| Crystal | Space group | System | Theory | Remark | Result |
|---|---|---|---|---|---|
| (11-20) SrPtTeO6 surface | #149 | film 10.5 angstroms in thickness | r²SCAN+rVV10 | - | calculated smallest direct gap 0.957 eV |
| hafnium cobalt silicide (Hf2Co12Si7) | #174 | neutral V(Hf) (18-fold site), supercell of 42 atoms | DFT (r2SCAN) | doubtful: the moment doesn't fit the electron count, so bands are partly filled on this k-mesh | cell spin magnetic moment 5.187 μB; maximum site-projected spin moment 1.148 μB |
| Ag3Al intermetallic | #15 | (0 0 1)-oriented surface, film 11.7 angstroms in thickness | DFT (r2SCAN) | - | average distance from each atom to its closest neighbor 2.780 Å; film thickness measured between the outermost atomic centers 9.695 Å; shortest interatomic contact 2.754 Å |
| SrMnTeO6 | #149 | neutral V(O), relative to the pure elements, supercell of 27 atoms | DFT (LDA) | doubtful: it includes the strain energy of another functional's geometry | ΔEf 3.44 eV |
| Sc2Cr2CSi2 | C2/m | neutral Cr-on-Sc antisite, 28-atom cell, from the pure elements | DFT (PBEsol) | - | ΔEf 3.11 eV |
| CdGaAsS | #160 | - | hybrid DFT (HSE06) | - | calculated band-gap energy 1.35 eV |
| cerium nickel arsenide (CeNiAs) | #187 | Si(As), 1 out of 8 | TM | - | cell spin magnetic moment 5.8 μB; maximum site-projected spin moment 0.634 μB |
| La3Y2ScO6 | C2/m | - | MACE-MPA-0 (machine-learned potential) | - | formation energy per atom -2.98 eV/atom |
| Be2Cd2Sn3PbAs8 | #5 | - | DFT (PBEsol) | - | formation energy per atom -0.07 eV/atom |
| In2AlN2As | P3m1 | neutral N vacancy (next to 4 In), 24-atom cell | r²SCAN+SOC | - | electronic density of states near the Fermi level (within about 0.4 eV) 0.157 states/eV per atom |
| LaIrIn2 intermetallic | #63 | (0 0 1)-oriented surface, film 12.2 angstroms in thickness | DFT (r2SCAN) | - | average distance from each atom to its closest neighbor 2.809 Å; film thickness measured between the outermost atomic centers 11.18 Å; shortest interatomic contact 2.749 Å |
| SrAuBi intermetallic | #194 | neutral V(Sr), relative to the pure elements, supercell of 24 atoms | hybrid DFT (HSE06) | doubtful: it includes the strain energy of another functional's geometry | ΔEf 3.39 eV |
| Sr2GeF8 | C2/m | - | MS0 | - | calculated band-gap energy 6.05 eV |
| Ba2SrMg intermetallic | #99 | - | hybrid DFT (HSE06) | - | electronic density of states near the Fermi level (within about 0.2 eV) 1.059 states/eV per atom; ⟨vF⟩ 3.090 10⁵ m/s |
| 3R-gallium selenide | - | Zn(Se) (site 2 of 2), 1 out of 14 | rev-vdW-DF2 | - | cell spin magnetic moment 1.962 μB; maximum site-projected spin moment 0.189 μB |
| Zr7SnNb2C4N6 | P1 | close pair | DFT (PBEsol) | - | electronic density of states near the Fermi level (within about 0.4 eV) 0.278 states/eV per atom |